Computed values

Task: estimate the PBE result for GaSc4N5 (C2/m, monoclinic).
Answer: mean distance from the Ga site to its 6 nearest neighbours 2.219 Å